Simulation summary

| crystal | symmetry | case | functional | remark | V/N [Å³ per atom] |
|---|---|---|---|---|---|
| CuGa4AlTe8 (copper gallium aluminum telluride) | P-42m | - | r2SCAN | - | 30.5 |
| zincblende SiGe | - | at 4.5 GPa | PBEsol | - | 20.2 |
| Ga4AsPSb2 | I-4 | - | PET-OMAD-S (machine-learned potential) | - | 24.6 |
| LaYV2O8 (lanthanum yttrium vanadium oxide) | I-4m2 | at 3 GPa | MACE-MPA-0 (machine-learned potential) | - | 14.4 |
| Hf6C2O | P-31m | - | r2SCAN | - | 15.8 |
| Sn3Pb2Si3 | P3m1 | +1% biaxial strain in the (10-10) plane | PBEsol | doubtful: the k-mesh, or the interpolation on it, may be too coarse | 30.5 |
| AgCu | R-3m | - | AM05 | - | 14.2 |
| Mn2FeGe | F-43m | - | r2SCAN | - | 12.6 |
| Mg2HgZnSe4 (magnesium mercury zinc selenide) | I-42m | - | LDA | - | 25.0 |
| CsCuCl2 | R-3m | - | PBEsol | doubtful: two programs disagree under PBEsol | 44.3 |
| MgCu2SnSe4 | P-42m | - | PBEsol | - | 23.6 |
| ZnAl2GeN4 | I-4 | - | PET-OMAD-S (machine-learned potential) | - | 10.9 |